| Compound | Symmetry | Theory | Result |
|---|---|---|---|
| tetragonal WPt₄Al₃ | P4/mmm | r2SCAN+SOC | electronic DOS in a window of about ±0.2 eV centered on the Fermi energy 0.477 states/eV per atom |
| tetragonal TiMoNiAu | P4mm | DFT-PBEsol | electronic DOS in a window of about ±0.2 eV centered on the Fermi energy 1.208 states/eV per atom; Fermi-surface average of v_F 1.893 10⁵ m/s; ħω_p (directional average) 3.582 eV; in-plane Drude plasma frequency 3.816 eV; ω_p ∥ c 3.061 eV; direction-averaged ρλ 8.458 10⁻¹⁶ Ω m² |